Simulation summary

a-Ta30Si45C25, from a melt-quench simulation
functional: LDA on PBEsol geometries
remark: some light atoms bonded to each other; not fully relaxed; a learned potential made the glass
electronic density of states at the Fermi energy: 0.36 states/(eV atom)

tetragonal Al3Ti (titanium trialuminide) (I4/mmm, No. 139), freestanding 0.75-nm-diameter nanowire oriented along the [001] direction, D0₂₂ structure, 24 atoms per repeat, Al18Ti6
functional: PBEsol on rescaled r2SCAN geometries
remark: partly reconstructed from the ideal cut
N(E_F): 0.564 states/(eV atom)